CsRbNa2S2 [P4mm]
functional: DD-r²SCANH
computed Eg: 4.64 eV

AsGa4NPSb [I-4, No. 82]
functional: r²SCAN
computed Eg: 0.94 eV

Cs2PdSe2 [Immm, No. 71]
functional: PBEsol+DMFT
computed Eg: 1.28 eV

Pb3S4Sn [Amm2, No. 38], (001) in-plane biaxial strain of +0.8%
functional: DD-RSH-CAM
computed Eg: 1.39 eV